Calculated properties

Formula & Space group & Functional & Result \\
\hline
CaNi$_6$Sn$_6$ & #71 & DFT (r2SCAN) & mean Bader charge on calcium atoms 1.28 e; mean Bader charge on nickel atoms -0.31 e; mean Bader charge on tin atoms 0.10 e \\
SrSnSiO$_5$ & #15 & DFT (r2SCAN) & mean Bader charge on strontium atoms 1.66 e; mean Bader charge on tin atoms 2.64 e; mean Bader charge on silicon atoms 3.31 e; mean Bader charge on oxygen atoms -1.52 e \\